compound & method & remark & standard deviation over sites of the filled Kohn-Sham defect level (charge -1, as a hydroxyl beside two trapped electrons) [eV] \\
\hline
H interstitial defect in a low-density amorphous InGaZnO$_4$ network (4.75 g cm⁻³) & DD-PBE0 & a learned potential made the glass; not checked against measurements; leaves out levels buried in the valence band; some of its traps are shallow in r2SCAN, and may ionise in a larger cell & 0.50 \\